Simulation summary

SrCaOsH6 (space group F-43m), Re substituting for Os, 1 in 4; LDA (remark: doubtful: it includes the strain energy of another functional's geometry); substitution energy: 2.16 eV
SiPb (space group No. 186), antimony substitutional on lead (SbPb), 1 in 18; revTPSS (remark: doubtful: it includes the strain energy of another functional's geometry); substitution energy: -0.23 eV
SrPdZnSi2 (space group I-4m2), Cu substituting for Zn, 1 in 5; PET-OMAD-S (machine-learned potential); substitution energy: -0.02 eV
TiTaW₂Mo₄ (space group No. 166), iron substitutional on titanium (FeTi), 1 in 4; r2SCAN (remark: doubtful: it includes the strain energy of another functional's geometry); substitution energy: 1.33 eV
Hf5S6Se4 (space group P3m1), Y substituting for Hf (site 4 of 5), 1 in 15; vdW-DF-cx (remark: doubtful: it includes the strain energy of another functional's geometry); substitution energy: 0.21 eV
ordered Mg₀.₅Zn₀.₅O (space group No. 156), iron substitutional on zinc (FeZn), 1 in 9; PBEsol; substitution energy: 1.58 eV
CdZn₅O₆ (space group No. 156), iron substitutional on zinc (FeZn) (site 2 of 5), 1 in 20; r2SCAN; substitution energy: 0.71 eV
ordered Si₀.₅Ge₀.₃₇₅Sn₀.₁₂₅ (space group No. 160), magnesium substitutional on tin (MgSn), 1 in 4; optB88-vdW (remark: doubtful: it includes the strain energy of another functional's geometry); substitution energy: 0.46 eV